Computed values

crystal  space group  method  result
tetragonal AlSr3SbO7  I4mm  DFT (r2SCAN)  electrons per atom (filled shells, Al 3p) 0.7; band centre from the valence band top (filled shells, Al 3p) -3.65 eV; electrons per atom (filled shells, Sb 5s) 0.6; band centre from the valence band top (filled shells, Sb 5s) -9.58 eV; electrons per atom (filled shells, Sb 5p) 1.0; band centre from the valence band top (filled shells, Sb 5p) -6.41 eV
hexagonal hafnium rhodium germanide HfRh6Ge4  P-6m2  DFT (r2SCAN)  electrons per atom (filled shells, Ge 4p) 2.7; band centre from the Fermi level (filled shells, Ge 4p) -4.35 eV